Pb2Mg3SnS6 (P3m1)
functional: PET-OMat-S (machine-learned potential)
heat of formation: -0.9 eV per atom

CrAsS2 (C2/m)
functional: PBEsol
remark: doubtful: it relaxed to a cell whose proportions differ from the given one's by over 8%
bulk modulus B: 79 GPa

C6H14N4O4Se2 (P-1, triclinic)
functional: r2SCAN+D3(BJ)
heat of formation: -0.4 eV per atom

Sr3PbO4 (Pm-3m, cubic)
functional: AM05+U
harmonic average of the effective mass of holes over crystal directions: 0.170 m_0